Simulation summary

Within DFT-r2SCAN, orthorhombic Ac2Ag2In (Cmmm, no. 65) is found to have a mean Bader basin volume (Ac) of 28.6 Å³, a mean Bader basin volume (Ag) of 27.0 Å³ and a mean Bader basin volume (In) of 37.0 Å³.
Cs3O (P63/mcm) was studied in r2SCAN+rVV10, where its mean Bader basin volume (Cs) equals 70.1 Å³ and its mean Bader basin volume (O) equals 19.0 Å³.